[r2SCAN meta-GGA] Y2Au4Zn3 (Cmce): N(EF) including spin-orbit coupling = 0.46 per eV per atom
[r²SCAN+rVV10] SrY5Bi6 (C2/m): N(EF) including spin-orbit coupling = 0.23 per eV per atom
[r²SCAN+rVV10] TaVTe3 (C2/m): N(EF) including spin-orbit coupling = 0.16 per eV per atom
[r²SCAN+U+rVV10] Tl3AgMn2Cl9 (P-3m1): N(EF) including spin-orbit coupling = 0.13 per eV per atom